According to DD-PBE0 on HSE06 geometries, the Ga_Si–Sc_Si center in 4H-silicon carbide (P63mc) (4H polytype, charge -1, spin 1/2, on the hexagonal site of Si and the quasi-cubic site of Si, about Cs symmetry, nucleus: C with 3 Si at 1.84 to 1.85 Å and 1 Ga at 1.98 Å, 3.11 Å from the atom with the most spin, mean of 2 alike) has a ¹³C isotropic hyperfine parameter a_iso of 4.08 MHz, an anisotropic ¹³C HFC A_aniso (A∥ = A_iso + 2A_aniso) of 3.56 MHz and a spin-up minus spin-down electron count in the atom's Voronoi cell of 0.032 electrons.

According to r²SCAN on HSE06 geometries, the Mg_C–Si_C center in cubic diamond (carbon) (charge +1, spin 1/2, about Cs symmetry, nucleus: C with 3 C at 1.52 to 1.53 Å and 1 Si at 1.82 Å, 4.18 Å from the atom with the most spin) (remark: probably depends on the cell's size; in a test radical the isotropic part was over 25% off the all-electron value) has a ¹³C isotropic hyperfine parameter a_iso of 19.8 MHz and an anisotropic ¹³C HFC A_aniso (A∥ = A_iso + 2A_aniso) of 9.17 MHz.